Calculated properties

- As_Si at the CoSi2(111)/3C-SiC(111) coincidence interface with Si termination on both sides, most stable site, solute coverage 1 atom per 1.10 nm², 9:13 coincidence cell, 13.9° rotation, SiC strained 1.5% and 1.5%: DFT-r2SCAN (remark: an idealized interface, with no sites tried inside the SiC) distance between the arsenic solute and its closest cobalt neighbor 2.29 angstrom, distance between the arsenic solute and its closest silicon neighbor 2.36 angstrom, Bader charge on the As solute atom -0.63 e, local magnetic moment of the As solute from Hirshfeld analysis 0.00 Bohr magnetons, Voronoi volume of the As solute 15.3 Å³
- As replacing Si at the Σ11 (113)[1-10] STGB in fluorite-structure CoSi2, optimal segregation site, A = 0.94 nm² per solute atom: DFT-r2SCAN distance between the arsenic solute and its closest cobalt neighbor 2.32 angstrom, distance between the arsenic solute and its closest silicon neighbor 2.64 angstrom, Voronoi volume of the As solute 15.7 Å³